Computed values

HSE06 predicts that a Si atom (bonded to 1 O at 1.61 Å, 1 H at 1.67 Å and 2 Si at 2.38 to 2.39 Å; bonded to the added H; 1.2 Å into the Si from the interface) at an O vacancy with added H (charge +1; 1.3 Å into the Si from the interface) in a stack of Si(001)–SiO$_2$ interface model 2 (remark: one small model of the interface) has an intrinsic-atomic-orbital (IAO) charge of Si (ground state) of 0.81 e.